Computed values

DFT (r2SCAN) run on wurtzite CdTe (space group P63mc), (10-10) surface, 15.8 Å film finished: mean distance to the nearest neighbour = 2.803 Å, distance between the film's outermost nuclei = 13.90 Å, shortest distance between two atoms = 2.719 Å
DFT (r2SCAN) run on Zr3AlO (space group Cmcm, no. 63), H_i^0 defect, 30-atom cell finished: density of states within about 0.4 eV of the Fermi level = 0.523 states/eV per atom
DFT-PBEsol run on Ag3PS4 (silver orthothiophosphate) (space group Pmn2_1, no. 31), I_S defect (site 2 of 3), 1 in 16 finished: net spin moment of the cell = 1 μB, largest spin moment on one atom = 0.177 μB
BLYP run on Ti4MoWP4 (space group P4/m) finished: volume = 15.0 Å³ per atom
DFT (r2SCAN) run on LaPdZn (space group Pnma, no. 62) finished: elastic Debye temperature = 163.3 K
r2SCAN+D3(BJ) run on TaNiTe2 (space group Pmna, no. 53) finished: volume = 22.4 Å³ per atom
hybrid DFT (HSE06) run on CmAs (space group Fm-3m, no. 225), (001)-oriented surface, 14.5 Å film finished: net moment = 3.50 μB per atom
r2SCAN+D3(BJ) run on SnSSe (space group P2/m, no. 10) finished: volume = 24.7 Å³ per atom
hybrid DFT (HSE06) run on Cs2SnSb2 (space group C2/c, no. 15), V_Sn^0 defect, 30-atom cell finished: mean outward shift of the defect site's first shell of neighbours = -0.572 Å, largest shift of a host atom = 0.990 Å
DFT-PBEsol run on PdAl2 (space group Fm-3m, no. 225) finished: density of states within about 0.4 eV of the Fermi level = 0.395 states/eV per atom
SCAN+rVV10 run on HfPt6Ag (space group P4/mmm, no. 123) finished: density of states within about 0.4 eV of the Fermi level = 0.720 states/eV per atom
DFT (LDA) run on Pt3Ni5 (space group C2/m, no. 12) finished: density of states within about 0.4 eV of the Fermi level = 1.578 states/eV per atom, spin polarisation near the Fermi level = -49.43 %, largest spin moment on one atom = 0.730 μB
hybrid DFT (HSE06) run on Ti2Ge (space group I4/mmm, no. 139), Sn_Ge defect, 1 in 10 finished: density of states within about 0.4 eV of the Fermi level = 0.731 states/eV per atom
rev-vdW-DF2 run on Ti4N3 (space group Cmmm, no. 65) finished: density of states within about 0.4 eV of the Fermi level = 0.502 states/eV per atom
PET-OMat-S (machine-learned potential) run on Sr2RuCuZn6 (space group C2/m) finished: energy of formation = -0.15 eV per atom
DFT-PBEsol run on BaHf4S8 (space group R-3m, no. 166), V_S^0 defect (site 1 of 2), 26-atom cell finished: density of states within about 0.4 eV of the Fermi level = 0.445 states/eV per atom
HSE06+D3(BJ) run on γ-indium(II) selenide, Ir_Se defect (site 1 of 2), 12.5% Ir finished: calculated widest gap near the Fermi level = 0.343 eV, calculated gap between filled and empty levels = 0.000 eV [observed: undoped InSe (rhombohedral, R3m): band gap = 1.32 eV (indirect)]
hybrid DFT (HSE06) run on Fe2Te3Se (space group Pm, no. 6), V_Se^0 defect, 24-atom cell finished: mean outward shift of the defect site's first shell of neighbours = 0.111 Å, largest shift of a host atom = 0.228 Å
rVV10 run on WMo3N2 (space group P-4m2, no. 115), Mo_W^0 defect, 24-atom cell finished: density of states within about 0.4 eV of the Fermi level = 0.616 states/eV per atom
DFT-PBEsol run on NaRuF6 (space group R-3, no. 148), Fe_Ru defect, 1 in 4 (remark: doubtful) finished: net spin moment of the cell = 12 μB, largest spin moment on one atom = 2.178 μB
r2SCAN+D3(BJ)-ATM run on A15 Mo3Sn (space group Pm-3n, no. 223) finished: density of states within about 0.4 eV of the Fermi level = 0.559 states/eV per atom
DFT (r2SCAN) run on Cu2GeS3 (copper germanium sulphide) (space group Cmc2_1, no. 36) finished: volume = 18.3 Å³ per atom
DFT (r2SCAN) run on LaScCu4 (space group P6/mmm), (10-10) surface, 3.7 Å film finished: calculated band gap = 0.00 eV
Stillinger-Weber (force field) run on Hg2Zn3Se3Te2 (space group Cm, no. 8) (remark: without LO-TO splitting) finished: top optical phonon = 310 cm⁻¹
DFT-PBEsol run on MgAl2B6, (10-10) film, about 14 Å thick ({11-20} on the underlying hexagonal axes), with Ga for the outermost Al finished: work function = 4.85 eV
SevenNet-0+D3(BJ) (machine-learned potential) run on Sc2Se3 (space group R-3m), sheet, 3 layers finished: cleavage energy = 0.40 J/m²
DFT-PBEsol run on Ca5Ga2N4 (space group P2_1/c, no. 14), Mg_Ca defect (site 3 of 3), 1 in 20 finished: substitution energy = 0.86 eV
HISS run on SrZrO3 (strontium zirconium trioxide) (space group Pnma, no. 62), Pb_Zr defect, 1 in 8 finished: calculated widest gap near the Fermi level = 5.414 eV, calculated gap between filled and empty levels = 5.414 eV
hybrid DFT (HSE06) run on Pd2Au2Bi, (100) film, about 14 Å thick (on the ordered crystal's own axes), with Ag for the outermost Au finished: calculated band gap = 0.00 eV
r2SCAN+D3(BJ) run on Sn3ZnO4 (space group Amm2), sheet, 1 layer finished: energy of formation = -1.25 eV per atom
DFT (r2SCAN) run on CuAl2-type AgIn2, W_Ag defect, 1 in 8 finished: lattice constant a = 6.889 Å, lattice constant c = 5.630 Å, mean distance from the doped site to its 10 nearest neighbours = 2.881 Å, change in volume per atom = -0.593 %
HSE12s run on SrAg2Al2 (space group P4/nmm, no. 129), (110)-oriented surface, 4.4 Å film finished: calculated band gap = 0.00 eV